First-principles data

| formula | symmetry | system | functional | remark | result |
|---|---|---|---|---|---|
| ordered In0.5Ga0.5S | P-3m1 | two-dimensional structure, 4 layers thick | PBE+D3 | - | calculated smallest direct gap 1.228 eV |
| AlSb | I-4m2 | - | DFT (r2SCAN) | - | density of states within about 0.2 eV of the Fermi level 0.368 states/eV per atom; mean Fermi velocity 12.12 10⁵ m/s |
| Hf2N4TiV | Cmmm | zirconium atom occupying a hafnium lattice site, 25% Zr doping | DFT-PBEsol | doubtful | change in volume per atom 0.624 % |
| S2Se2TaW | P-6m2 | antimony atom occupying a selenium lattice site, 1 of 8 replaced | PBE+D3(BJ) | doubtful | density of states within about 0.4 eV of the Fermi level 0.493 states/eV per atom |
| Ba3S2Se | P-6m2 | - | hybrid DFT (HSE06) | - | calculated widest gap near the Fermi level 3.031 eV; calculated gap between filled and empty levels 3.031 eV |
| GaIn2N3 | P3m1 | - | rSCAN | - | calculated widest gap near the Fermi level 0.230 eV; calculated gap between filled and empty levels 0.230 eV |
| CNNb4S2 | P-3m1 | - | MACE-MPA-0 (machine-learned potential) | - | volume 14 Å³/atom |
| B6Ta5 | Cmmm | nitrogen atom occupying a boron lattice site (site 3 of 3), 8.33% N doping | DFT-PBEsol | - | density of states within about 0.4 eV of the Fermi level 0.281 states/eV per atom |
| NiAs-type MgTe | P63/mmc | (10-10) surface, 18.1 Å film | DFT (r2SCAN) | - | ionization energy 5.9 eV |
| ordered In0.75Ga0.25Se0.75S0.25 | P3m1 | germanium atom occupying an indium lattice site (site 1 of 3), 1 in every 12, with +3% equibiaxial strain parallel to (0001) in the ordered crystal's frame | MACE-MPA-0+D3(BJ) (machine-learned potential) | - | substitution energy 0.9 eV |
| epsilon-MoO3 | - | two-dimensional structure, 3 layers thick | r2SCAN+rVV10 | - | mean distance to the nearest neighbour 1.755 Å; height between the outermost atoms 20.05 Å; mean spacing of the layers 6.911 Å |
| TaWMo2S8 | Cm | sheet, 2 layers | rev-vdW-DF2 | - | cleavage energy 0.4 J/m2 |